| Compound | Space group | Method | E_form [eV/atom] |
|---|---|---|---|
| monoclinic Mo1 O5 Si1 | P21 | r²SCAN+rVV10 | -2.49 |
| orthorhombic Fe1 Nd1 Te3 | Pnma | HSE06+D3 | -1.01 |
| monoclinic La2 N2 S2 Si1 | P21/c | r²SCAN+rVV10 | -1.90 |
| trigonal Ga2 Mg2 S5 | P-3m1 | r²SCAN+rVV10 | -1.22 |
| Fe8Ti3O18 | Cm | r²SCAN+U | -2.10 |
| hexagonal B1 Co4 Gd1 | P6/mmm | r²SCAN | -0.20 |
| Cu5FeAlRh5O13 | P3m1 | r²SCAN+U | -1.17 |
| tetragonal F9 Mg3 O12 Os2 Rb7 Ta2 | P4/nmm | r²SCAN | -2.70 |
| monoclinic La1 Mg1 N3 Ni1 | P21/m | r²SCAN | -0.62 |
| AlRuO4 | P-421m | r²SCAN | -1.99 |
| tetragonal Bi2 O4 Sn1 | P4mm | r²SCAN+rVV10 | -1.26 |
| rhombohedral C1 O4 Zr3 | R-3m | r²SCAN+rVV10 | -3.00 |
| monoclinic Hf3 N1 Ti1 | C2/m | r²SCAN | -0.78 |
| orthorhombic Ga1 Sn1 V2 | Cmmm | r²SCAN | -0.15 |
| Be(NO3)F | I212121 | r²SCAN+rVV10 | -1.50 |
| AlTiSe3 | R3m | r²SCAN+rVV10 | -1.13 |
| tetragonal K1 Ni2 O6 Sr2 | I4/mmm | r²SCAN+U | -1.75 |
| orthorhombic C1 Sn2 | Pmma | r²SCAN | 0.15 |
| Ti6Fe24AlSi17 | Immm | r²SCAN | -0.42 |
| monoclinic Mo1 Sr3 Te5 | P21/m | r²SCAN | -1.43 |
| orthorhombic Al6 Ge1 | Amm2 | r²SCAN | 0.02 |
| GeTaSe4 | P-6m2 | r²SCAN+rVV10 | -0.38 |
| monoclinic Ag1 Ge1 Sb2 | Cc | r²SCAN+rVV10 | 0.06 |
| monoclinic Fe2 Hf1 La1 | P21/m | r²SCAN | -0.10 |